First-principles data

GaZn2CuSe4 (I-4) by r²SCAN -> magnetization M 0.0 Bohr magnetons per atom
TaTl3S4 (I-43m) by rev-vdW-DF2 -> magnetization M 0.0 Bohr magnetons per atom
Ba3Se4I2 (C2/c) by r2SCAN+rVV10 -> magnetization M 0.0 Bohr magnetons per atom
Rh3Sb (Pm-3m) by r²SCAN -> magnetization M 0.0 Bohr magnetons per atom
VP2O7 (Ama2) by GGA-PBE -> magnetization M 0.1 Bohr magnetons per atom
HgCu3S3 (Pm) by r²SCAN -> magnetization M 0.0 Bohr magnetons per atom
CrKCl2 (I4/mcm) by r2SCAN+U -> magnetization M 0.0 Bohr magnetons per atom
ScTaFeSi2 (C2/m) by r²SCAN -> magnetization M 0.0 Bohr magnetons per atom